Computed values

- Ir$_2$FeMo (Pmmm, #47): SevenNet-0 (machine-learned potential) (remark: not the ground state) heat of formation -0.26 eV atom⁻¹
- CuCaAs (P$\bar{6}$2m, #189): PET-MAD-S 1.6 (machine-learned potential) incompressibility 64 GPa
- GaB$_3$NP$_3$ (Pm, #6): r2SCAN cell parameter a 5.368 Å, cell length b 3.183 Å, unit-cell parameter c 5.606 Å, density 3.625 g/cm³, average nearest-neighbor distance 1.850 Å, ∠(a, c) of the conventional cell 90.52 degrees
- Au$_5$Ta (P4/mmm, #123): optB88-vdW calculated bandgap 0.00 eV
- ordered Mg$_{0.4}$Zn$_{0.6}$S$_{0.4}$Te$_{0.6}$ (R3m, #160), -3% [1$\bar{1}$00] uniaxial strain: r2SCAN harmonic average of the effective mass of holes over crystal directions 0.325 m_e, strain energy 4.770 meV/atom, axial stress under uniaxial loading (tensile positive) -1.867 GPa
- Co6PdNi (Pmm2): LDA net magnetization 1.34 μB per atom
- Na$_2$H$_4$InO$_4$F (P4/nmm, #129): SevenNet-l3i5+D3(BJ) (machine-learned potential) elastic stiffness c44 16.89 GPa, Poisson's ratio ν$_H$ in the Hill approximation 0.330, polycrystalline longitudinal sound velocity 4.121 km s⁻¹, v$_t$ (polycrystal) 2.078 km s⁻¹, Debye characteristic temperature from elastic data 299.7 K
- Y$_4$Po$_3$Te (Pm$\bar{3}$m, #221): PBEsol incompressibility 62 GPa